Simulation summary

crystal; space group; system; functional; remark; energy of substitution [eV]
zircon-type ScVO4; I4_1/amd; Y at the vanadium position (Y_{V}), 1/6 substitution; rSCAN; doubtful: it includes the strain energy of another functional's geometry; 2.97
NiAg7; Fm-3m; Cu substituting for Ag (next to 12 Ag), 1 in 28; vdW-DF-cx; doubtful: it includes the strain energy of another functional's geometry; 0.25
GeSb2Te4; R3m; In substituting for Sb (site 2 of 2), 1 in 8; r²SCAN+rVV10; -; -0.70
Nb4AsP3; Pm; Se substituting for As (site 2 of 2), 1 in 4; TM; doubtful: it includes the strain energy of another functional's geometry; -0.22
K2Li3I5; C2/m; Mg substituting for Li (4-fold site), 1 in 9; HSE06 hybrid DFT; -; 2.45
monoclinic Nb6C5; -; Bi at the Nb position (BiNb) (site 2 of 2), 1/18 substitution; HSE06 hybrid DFT; -; 7.45
RuP3; P-1; Te at the P position (TeP) (site 4 of 6), 1/36 substitution; HSE06 hybrid DFT; doubtful: it includes the strain energy of another functional's geometry; 3.35
La6IrTe2; P31m; Se at the Te position (SeTe), 1/6 substitution; r2SCAN meta-GGA; -; -0.33
Mn3Si; Fm-3m; Cr at the Si position (CrSi), 1/8 substitution; r2SCAN meta-GGA; doubtful: two programs disagree under PBEsol; 3.07
GeSi3C3Sn; Pm; Sb at the Sn position (SbSn), 1/4 substitution; r2SCAN meta-GGA; -; 1.27
CaPd2PAs; I4mm; Bi at the As position (BiAs), 1/9 substitution; MS1; doubtful: it includes the strain energy of another functional's geometry; 1.04
TiVPt6; P4/mmm; Ni at the Pt position (Ni_{Pt}) (next to 8 Pt and 4 V), 1/24 substitution; GGA-PBEsol; -; 0.33
monoclinic Y2O3; C2/m; Sr substituting for Y (site 2 of 3), 1 in 12; PET-OMat-S (machine-learned potential); -; 3.54
TiW; I4/mmm; Ta at the Ti position (TaTi) (14-fold site), 1/16 substitution; PET-MAD-S 1.6 (machine-learned potential); -; -0.01
beta-InSe; P6_3/mmc; Al at the In position (AlIn), 1/16 substitution; r²SCAN+rVV10; -; -0.34
LuGe2TaO8; I-4; N at the O position (NO) (site 2 of 2), 1/16 substitution; MACE-MPA-0 (machine-learned potential); -; 4.50
ZnGa8Al2; Cmmm; Hg substituting for Al, 1 in 6; BEEF-vdW; doubtful: it includes the strain energy of another functional's geometry; 0.47
rock-salt PbSe; Fm-3m; Ni substituting for Pb, 1 in 16; mBEEF; doubtful: it includes the strain energy of another functional's geometry; 1.28
Mn2Co21B6; Fm-3m; C at the B position (CB), 1/6 substitution; GGA-PBEsol; -; 1.00
D024 TiPd3; P63/mmc; Fe substituting for Ti (site 2 of 2), 1 in 12; SevenNet-0 (machine-learned potential); -; 2.00
B3Si; C2/m; Hg substituting for B (site 4 of 4), 1 in 48; r2SCAN meta-GGA; doubtful; 6.20
ZrPS; C2/m; Se at the S position (SeS), 1/10 substitution; rMS-RPBEl; doubtful: it includes the strain energy of another functional's geometry; 0.48
Hf2ZrTiN4; P3m1; C substituting for N (next to 6 Hf), 1 in 16; HSE06 hybrid DFT; -; 1.81
MnPS3; C2/m; Co at the Mn position (CoMn), 1/6 substitution; MACE-MPA-0 (machine-learned potential); doubtful: it includes the strain energy of another functional's geometry; 1.15